Clᵢ migration in AlCTi₂ (P6₃/mmc) (transition state (highest barrier) for (001) in-plane diffusion, Cl surrounded by 3 Al, 3 Ti, 1 C, host Al off its lattice positions) was studied in r2SCAN, where its shortest Cl-Al interatomic distance equals 2.43 Å, its shortest Cl-Ti interatomic distance equals 2.46 Å, its shortest Cl-C interatomic distance equals 2.95 Å, its off-center displacement of Cl from the vacancy at the nearest ideal Al site equals 1.74 Å and its Cl jump distance equals 1.84 Å.

Within r2SCAN, Cl trapped at a vacancy of Al in Ni2Al3 (P-3m1) (the lowest of the inequivalent Al sites, Cl next to 3 Al and 1 Ni, host Ni displaced off the lattice sites) is found to have a shortest Cl-Al interatomic distance of 2.23 Å, a shortest Cl-Ni interatomic distance of 2.35 Å, an off-center displacement of Cl from the vacancy at the nearest ideal Al site of 0.93 Å and an off-centre distance of Cl from the nearest Ni vacancy site of 1.9 Å.